Calculated properties

| Formula | Case | Method | Remark | Stored defect energy after relaxation [eV] |
|---|---|---|---|---|
| SiO2 | primary knock-on oxygen atom, α-quartz structure, bonded to 2 Si, 180-atom cell at 0 K, kicked along [1 -0.75 -0.25 0.2], 66° from pointing at a bonded neighbour, on a line that passes 1.4 Å from the O atom 3.0 Å ahead, one trajectory after a recoil of 17.2 eV | DFT (r2SCAN) | not checked against measurements | 7.56 |
| Si3N4 | primary knock-on nitrogen atom, β-Si3N4 structure, off the threefold axes, bonded to 3 Si, 182-atom cell at 0 K, kicked along [0.21 -0.78 0.57 1], 27° from pointing at a bonded neighbour, on a line that passes 0.8 Å from the Si atom 1.5 Å ahead, one trajectory after a recoil of 24.8 eV | RPBE on r2SCAN geometries | not checked against measurements | 9.17 |